Simulation summary

Crystal, Case, Theory, Remark, Result
interstitial H near the interface of SiO2 on relaxed Si0.25Ge0.75(001), "8.6 Å inside Si0.25Ge0.75 from interface 1, neighbours 1 Ge + 1 Si (charge +1) and 1 Si (charge -1)", DFT-r2SCAN, one site in one model; the same calculation in HSE06 missed its lab check, U_eff (q = 0) -0.37 eV
fluorite CaF2, point defect Re(Ca), r2SCAN with HSE06 band edges, -, "E_ZPL (electron capture, initial charge +2) 5.03 eV; reorganisation energy λ for electron capture by a centre of charge +2 1.33 eV; average phonon energy ⟨ħω⟩ for electron trapping at a defect of charge +2 61 meV; lower limit of the Huang-Rhys parameter for electron capture at q = +2 21.8; classical energy barrier to non-radiative electron capture by the defect in charge state +2 2.58 eV; 300 K emission peak width (FWHM) for capture of a CBM electron by the +2 charge state 0.74 eV"
periclase (MgO), "(Ti(Mg) + V(O)) complex, global-minimum configuration found for each charge state", DFT-HSE06, the supercell may bias an open shell's anisotropy; not checked against measurements, "algebraically smallest eigenvalue of Pij, the elastic dipole tensor, in the 0 charge state (positive if the crystal expands) 3.6 eV; second-largest principal component of the elastic dipole tensor for charge state 0 (positive if the defect expands the lattice) 5.1 eV; largest principal value of the elastic dipole tensor in charge state 0 (positive for lattice expansion) 5.1 eV"
monoclinic HfO2, "point defect H(i), q = -1", PBEsol (partly with r2SCAN force constants) + T-matrix, not checked against measurements; the defect's scattering is probably a little low; a charged defect's resonance can depend on the cell's size; the host's anharmonic force constants fit less well than usual, "lowest resonance frequency in phonon scattering from the phase shifts, including broad resonances 7.7 THz"